* sulvanite-type Cu3TaTe4, temperature: 300, bands: hse06, carriers: electrons, doping: 19: r²SCAN's bands fitted to HSE06's (with spin-orbit coupling) electronic band gap used (HSE06 hybrid functional, spin-orbit effects included) 1.65 eV